DFT results

* InRuSc$_{2}$ (1 1 0) surface (P4/mmm), 4.6 Å film: PBEsol+DMFT theoretical band gap E$_{g}$ 0.00 eV
* Nb2V3Mo2 (R-3m), (10-11) surface, 11.2 Å film: PBEsol γ$_{surf}$ 3.06 J m-2
* cadmium selenide, thin (10-10)-oriented layer, about 11 Å thick, with S for the outermost Se: HSE06@PBE ionization energy 6.42 eV
* Co$_{5}$Cu$_{3}$ (Fmm2), neutral Co vacancy (next to 8 Co and 4 Cu), 32-atom cell: r2SCAN D(E) averaged from about 0.4 eV below to about 0.4 eV above E$_{F}$ 0.746 states/eV per atom, spin polarization ratio near the Fermi energy -62.52 %, total spin magnetic moment of the cell 35.41 Bohr magnetons, highest spin magnetic moment among all atomic sites 1.986 Bohr magnetons
* HfRh2Ga (P4/mmm), neutral Hf-on-Rh antisite, 32-atom cell: r2SCAN D(E) averaged from about 0.4 eV below to about 0.4 eV above E$_{F}$ 0.445 states/eV per atom
* scandium niobate (0 1 0) surface (C2/c), 15.7 Å film: MACE-MPA-0 (machine-learned potential) (remark: doubtful: the cells may differ in a second way, such as a distortion that only some of them made, so their differences needn't come from the stated change) γ$_{surf}$ 0.85 J m-2
* Sr2Ru3O8 (C2/m), (110) surface, 10.8 Å film: PBEsol D(E) averaged from about 0.2 eV below to about 0.2 eV above E$_{F}$ 0.494 states/eV per atom, highest spin magnetic moment among all atomic sites 0.000 Bohr magnetons
* gallium antimonide: r2SCAN+rVV10 theoretical width of the largest electronic gap close to E$_{F}$ 0.522 eV, theoretical HOMO-LUMO energy gap ΔE$_{HL}$ 0.522 eV [expt.: band gap 0.67 eV (direct)]
* Ga$_{4}$O$_{7}$Sn (Pmn2$_{1}$): r2SCAN unit-cell parameter a 12.95 Å, unit-cell edge length b 5.328 Å, c-axis length 5.064 Å
* blossite (copper(II) pyrovanadate): HSE06 (remark: not the ground state) E$_{f}$ -1.82 eV per atom
* Co2Sb3 (R-3c), neutral N interstitial, 30-atom cell: HSE06 (remark: doubtful: the average over energy may be far from the value at the Fermi level itself, and can even change the other way) D(E) averaged from about 0.4 eV below to about 0.4 eV above E$_{F}$ 0.427 states/eV per atom
* CoIn$_{8}$ (P-62m): HSE06 theoretical band gap E$_{g}$ 0.00 eV
* Cr$_{4}$Mo (I4/m), neutral Cr vacancy, 25-atom cell: BEEF-vdW (remark: doubtful: the average over energy may be far from the value at the Fermi level itself, and can even change the other way) D(E) averaged from about 0.4 eV below to about 0.4 eV above E$_{F}$ 0.844 states/eV per atom
* BNi$_{2}$Pd (Cmcm): PBEsol transverse acoustic velocity v$_{T}$ in polycrystalline form 2.565 km/s, Debye temperature derived from elastic moduli 398.1 K
* Sc2GaAlO6 (R-3): HSE06 harmonic average of the effective mass of holes over crystal directions 1.145 m₀
* Al$_{2}$HgSeTe$_{3}$ (P1), Sb dopant on a Se site, 1 in 5: r2SCAN substitution energy E$_{sub}$ 2.06 eV
* Ga$_{3}$Sr$_{2}$ (0 0 1) surface (Cmcm), 8.6 Å film: LDA vacuum work function 2.74 eV
* rock-salt zinc(II) selenide: LDA theoretical band gap E$_{g}$ 0.00 eV [expt.: ZnSe (zincblende, F-43m): band gap 2.7 eV (298 K)]
* O$_{5}$Sc$_{2}$Zn$_{2}$ (P-3m1): r2SCAN+D3(BJ)-ATM harmonic average of the effective mass of holes over crystal directions 1.321 m₀
* ordered Sn$_{0.5}$Ge$_{0.5}$In$_{2}$Te$_{4}$ (P2/m): SevenNet-l3i5 (machine-learned potential) (remark: doubtful: it includes the strain energy of another functional's geometry) E$_{f}$ -0.23 eV per atom
* Ba2OsH6 (Fm-3m), (111) surface, 9.2 Å film: vdW-DF2 γ$_{surf}$ 0.52 J m-2
* O$_{6}$SnSr$_{2}$Zr (P2$_{1}$/c): PBEsol incompressibility 158 GPa
* Ti7Mn2 (C2/m), (110) surface, 11.5 Å film: r2SCAN-L D(E) averaged from about 0.2 eV below to about 0.2 eV above E$_{F}$ 1.069 states/eV per atom
* ordered Cd$_{0.375}$Hg$_{0.625}$Se (Pm), In dopant on a Cd site (site 1 of 3), 1 in 6: r2SCAN unit-cell parameter a 7.583 Å, unit-cell edge length b 4.386 Å, c-axis length 14.46 Å, mean distance between the dopant and its 4 nearest neighbours 2.644 Å, relative change in volume per atom 1.012 %
* ordered Nb$_{0.75}$Ta$_{0.25}$W$_{1.5}$Mo$_{0.5}$ (Immm): PBEsol theoretical band gap E$_{g}$ 0.00 eV
* C15 ScIr2 (Fd-3m): LDA D(E) averaged from about 0.4 eV below to about 0.4 eV above E$_{F}$ 0.805 states/eV per atom
* Nb3Si2 (P4/mbm), (100) surface, 10.1 Å film: PET-OMAD-S (machine-learned potential) γ$_{surf}$ 2.58 J m-2
* SrLaCuTe3 (P21/m): r2SCAN+D3(BJ)-ATM cell volume per atom 32.9 Å³ per atom
* AsAuLa (P6$_{3}$/mmc), Pt dopant on an Au site, 1 in 8: r2SCAN D(E) averaged from about 0.4 eV below to about 0.4 eV above E$_{F}$ 0.610 states/eV per atom
* CaGe$_{2}$O$_{5}$ (P-1), Re dopant on a Ca site, 1 in 4: PBEsol0 theoretical width of the largest electronic gap close to E$_{F}$ 2.073 eV, theoretical HOMO-LUMO energy gap ΔE$_{HL}$ 1.111 eV, total spin magnetic moment of the cell 3 Bohr magnetons, highest spin magnetic moment among all atomic sites 1.763 Bohr magnetons
* GaPd$_{2}$Y$_{2}$ (1 0 0) surface (P4/mbm), 11.2 Å film: r2SCAN vacuum work function 3.19 eV
* Nb$_{2}$S$_{6}$Se$_{4}$Sn$_{3}$ (Cm), 2D sheet, 1 layer: TASK EA 5.34 eV